DFT results

* ordered In0.5Al0.5As0.75P0.25 [Amm2, #38]: DFT-HSE06 (remark: doubtful: it includes the strain energy of another functional's geometry) formation enthalpy -0.49 eV atom⁻¹
* ordered Zr1.5Ti0.5PSe2 [Pm, #6]: HSE06+D3(BJ) formation enthalpy -1.50 eV atom⁻¹